Computed values

Q: What does r²SCAN give for cubic AuCuIn in #216 (in the AuAgIn lattice)?
A: The density of states within about 0.2 eV of the Fermi level is 0.410 states/eV per atom, the mean Fermi velocity is 10.61 10⁵ m/s, the Drude plasma energy (mean over directions) is 7.817 eV and the resistivity times mean free path, ρλ (mean over directions) is 9.255 10⁻¹⁶ Ω m².